Formula & Space group & System & Theory & Smallest ħω of the three localized Br modes in a rigid host lattice [meV] & Energy quantum of the second-highest of the three localised bromine vibrations with the host held fixed [meV] & Energy of the highest of the three local vibrational modes of Br in a frozen host lattice [meV] \\
\hline
tungsten carbide & P$\bar{6}$m2 & Br trapped at a vacancy of C, Br coordinated by 6 W and 8 C & r2SCAN & 40 & 40 & 43 \\